First-principles data

According to DFT-r2SCAN, tetragonal Zr$_{5}$BN$_{4}$(110) [I4/m] (outermost layer ZrN, subsurface ZrN and ZrB) has a surface formation energy of 2.02 J m⁻².